DFT results

With GGA-PBEsol, we obtain for LaNb3O9 (C2/m) a D_calc of 5.99 g/cc and an energy above the lowest-energy combination of other phases of 1 meV/atom.
With r²SCAN, we obtain for Ba2Au2Ge (Immm) a total magnetic moment per atom of 0.00 μ_B/atom.
Calculations on LuV6S8 (P2/c) with HSE yield a calculated energy band gap of 0.82 eV.
With r²SCAN, we obtain for the (114) facet of D023 MnPd3 (I4/mmm) a surface formation energy of 1.51 J m⁻².
With r²SCAN, we obtain for FeLiNbSi (F-43m) a formation energy of -0.33 eV atom⁻¹.
Calculations on the (10-14) facet of N2ScTi (R-3m) (sites: 2) with RPA, on RPBE's structures yield a RPA adsorption energy of H of 0.50 eV.
Calculations on anatase HfO2 with HSE yield a calculated E_g (direct) of 6.39 eV, a D_calc of 8.30 g/cc and an energy above the lowest-energy combination of other phases of 9 meV/atom. Experimentally, HfO2 (phase not stated) has a smallest direct gap of 5.9 eV. Experimentally, HfO2 (tetragonal, P42/nmc) has a density of 10.01 g/cm³ (theoretical density).
With r²SCAN, we obtain for LiNbO6Te (R3) a formation energy of -1.99 eV atom⁻¹.
Calculations on Ni17Ru3Y4 (P-62m) with r²SCAN (remark: the magnetic order is undecided) yield a max. atomic moment of 0.26 μ_B, a magnetisation μ_0M of 0.11 T, a magnitude of the spin polarization at the Fermi level of 8 % and an energy advantage of parallel spin alignment over the best alternative arrangement of -1 meV per magnetic atom.
With HSE, we obtain for Cl5Nb (C2/m) a calculated energy band gap of 3.30 eV. In experiments on it, the band gap is 2.7 eV.
Calculations on ordered In0.5Ga0.5S (R3m) with r2SCAN+rVV10 yield a shear modulus G of 19 GPa.
Calculations on BaGeO3 (P212121) with HSE yield a calculated energy band gap of 5.50 eV.
Calculations on Rh6VZn5 (Cmmm) with r²SCAN yield a V/N of 13.3 Å3/atom.
With r2SCAN+rVV10, we obtain for the (001) facet of CsS3W (C2/m) an ionization potential (IP) of 4.81 eV.
With the study of a defect (r2SCAN, against HSE06's band edges, with one trapped carrier's self-interaction removed), we obtain for copper at an interstitial site (Cu(i)) in AlCNSi (Pmn21) a ΔE_f of the defect at midgap under optimal growth conditions for its formation of 5.19 eV and a Cu_i formation energy (E_F at midgap, elemental Cu reference) of 5.19 eV.
Calculations on Ca3Pb3Bi6Te16 (R-3m) with r²SCAN yield a total magnetic moment per atom of 0.00 μ_B/atom.
With r2SCAN+rVV10, we obtain for the (21-30) surface of ThO(CO3) (P-62c) a surface formation energy of 1.28 J m⁻².
With r2SCAN+U, we obtain for the (20-1) surface of Cs2CrO4 (C2/m) (no spin) a surface formation energy of 0.17 J m⁻².
Calculations on Ni3Sb (Pmmn) with r²SCAN yield a total magnetic moment per atom of 0.00 μ_B/atom.
With r²SCAN, we obtain for Bi2Nd5Ni (Pbam) a formation energy of -0.71 eV atom⁻¹.
Calculations on the (10-14) surface of Th2O2S (P-3m1) with GGA-PBEsol yield a work function Φ of 2.16 eV.
With r²SCAN, we obtain for C3CaTh (Cmcm) an incompressibility of 92 GPa.
With r²SCAN, we obtain for DyO6Tm3 (R3) a V/N of 13.9 Å3/atom.
With r²SCAN, we obtain for marcasite NaO2 a max. atomic moment of 0.31 μ_B, a magnetisation μ_0M of 0.00 T and an energy advantage of parallel spin alignment over the best alternative arrangement of -9 meV per magnetic atom.
Calculations on BeLi2Pd2 (I4/mmm) with r²SCAN yield an incompressibility of 50 GPa.
Calculations on BiTaO4 (Pbcn) with r²SCAN yield a total magnetic moment per atom of 0.00 μ_B/atom.
With r²SCAN, we obtain for Li7O24Ta7W (R3) a formation energy of -2.88 eV atom⁻¹.
Calculations on Re2Sc2Ta2W3 (P-3m1) with r2SCAN+rVV10 yield a shear modulus G of 87 GPa and an E of 232 GPa.
With HSE, we obtain for NaLa2SbO6 (P21/c) a calculated energy band gap of 5.71 eV.
With r²SCAN, we obtain for the (130) facet of Cu4S7Si2Zn (Cc) a surface formation energy of 0.46 J m⁻².
With r²SCAN, we obtain for Ba2Be2HfO6 (C2/m) a D_calc of 6.41 g/cc and an atomization energy per atom of 6.42 eV atom⁻¹.
Calculations on the (10-10) facet of GeH6Li2O6 (P-3) with r2SCAN+rVV10 yield a surface formation energy of 0.41 J m⁻².